DFT results

PBEsol gives CoNiPt2 [Pmmm] (4/4 SL) a mean distance from Co to its 12 nearest neighbours of 2.631 Å.